First-principles data

Task: estimate the vdW-DF result for the fluorite-type HgF2(110) surface (9.8 Å thick film).
Answer: VBM depth below vacuum 7.38 eV

Task: estimate the DFT-PBEsol result for the tetragonal ordered AgCl0.5Br0.5(110) surface (space group I-42d) (10.6 Å thick film).
Answer: VBM depth below vacuum 6.26 eV

Q: What does DFT-r2SCAN give for the orthorhombic PbKF2Br(100) surface (space group Cmcm) (8.9 Å thick film)?
A: The VBM depth below vacuum is 6.48 eV.

Q: What does DFT-r2SCAN give for the trigonal Hg2K2AsSb(11-20) surface (space group P3m1) (9.3 Å thick film)?
A: The VBM depth below vacuum is 4.04 eV.